First-principles data

the gas-phase abstraction WH2Cp2 + O → WHCp2 + OH / ωB97M-V//ωB97X-D3(BJ) / Eckart tunneling factor at the highest transition state (100 °C): 1 / Eckart tunneling factor at the highest transition state (200 °C): 1 / Eckart tunneling factor at the highest transition state (300 °C): 1 / Eckart tunneling factor at the highest transition state (400 °C): 1
gaseous TaH4, name: tantalum tetrahydride / binary-encounter-Bethe (BEB) theory on G0W0 levels//ωB97X-D3(BJ) (remark: not checked against measurements) / total electron-impact ionization cross section at 8 eV: 0.0282 Å² / total electron-impact ionization cross section at 10 eV: 0.250 Å² / total electron-impact ionization cross section at 12 eV: 0.621 Å² / total electron-impact ionization cross section at 15 eV: 2.10 Å² / total electron-impact ionization cross section at 20 eV: 4.20 Å² / total electron-impact ionization cross section at 30 eV: 6.44 Å²
SiH3CH3(ads) → CH3(ads) + SiH3(ads) on Mo3Si(110) (Si termination, F precoverage 17.7 nm⁻²), surface cell area 1.35 nm² / RPBE//rev-vdW-DF2 (remark: the surface itself rearranges; the layer rearranges into a higher form than its reference, and a lower one may exist; only an estimate, as no saddle converged) / reverse activation barrier from the separately adsorbed products: 0.96 eV / energy of the transition state relative to the gas-phase reactant: 4.68 eV
metal-ferroelectric-metal stack of (111)-oriented Pca2_1 Hf0.5Zr0.5O2 and Pt(111) electrodes at zero bias, 6 cation planes thick, ordered alloy, fcc Pt strained to fit the film, abrupt single-domain model, polarization counted from cubic fluorite, with 1/2 O removed and 1/2 N added for each outermost cation at its top interface, polarized toward the top interface / TASK on r2SCAN+rVV10 geometries (remark: not checked against measurements; an electrode reconstructed) / out-of-plane electric field in the film (negative if it opposes the polarization): -1.6 MV/cm